Simulation summary

crystal, symmetry, system, functional, remark, calculated energy gap [eV], experiment
InNbNi₆, P4/mmm, -, PBEsol, -, 0.0, -
FeMnS₃, P2₁/m, "(010) facet, 9.7 Å slab", HSEsol, -, 0.0, -
CrNi5Zn4, P4/mmm, -, r2SCAN, -, 0.0, -
Co₄IrNi₃, P3m1, "(112̄0) facet, 5.1 Å slab", HSE06, -, 0.0, -
MnPd2Ga, I4/mmm, "(100) surface, 7.9 Å film", PBEsol+DMFT, -, 0.0, -
CoMg₂Sc₂, I4/mmm, "(001) facet, 10.0 Å slab", LDA, -, 0.0, -
AlCaPt, -, "(100)-oriented slab, thickness ≈ 7 Å", HSE06, -, 0.0, -
CsCN5O2, Cc, -, PBEsol, -, 2.7, -
Br₃I₃Mg₂Mn, P1, -, r²SCAN+rVV10, -, 2.7, -
Ba₄CaF₁₀, I4/m, -, HISS+SOC, -, 9.7, -
Hf₂Ni₃, Cmce, -, PBEsol, -, 0.0, -
A15 Nb₃Te, -, -, M06-SX, -, 0.0, "band gap = 0 eV (A15, a metal, no gap)"
Ag₂Al₅Ni, R3m, "(112̄0) facet, 5.7 Å slab", HSE12, -, 0.0, -
Ir₆Mo₅Ta, Pmm2, -, MS1, -, 0.0, -
Al2Ge2O7, P21/c, "(010) surface, 14.4 Å film", r2SCAN, -, 3.8, -
MnNi3Se6, R-3, -, HSE06, doubtful, 0.0, -
BaGa₂Ni, Cmcm, "(001) facet, 3.5 Å slab", PBEsol, -, 0.0, -
Ni₅Se₂Si, I4/mmm, "two-dimensional crystal, 3L", LDA, -, 0.0, -
AlCNSi, P3m1, "(112̄0) facet, 9.3 Å slab", HSEsol, -, 3.1, -
AgCuS₄SiZn, Pc, -, PBEsol, -, 1.3, -
MgNa₂Se₄Sn, I4̄, "(100) facet, 10.3 Å slab", HSE06, -, 2.6, -
Ni4AgAl5, P4/mmm, "(110) surface, 6.1 Å film", BEEF-vdW, -, 0.0, -
Au₃BiInSb, P2₁/m, "(001) facet, 8.8 Å slab", r2SCAN, -, 0.0, -
TiNiZnIn, F-43m, "(110) surface, 6.6 Å film", MVS, -, 0.0, -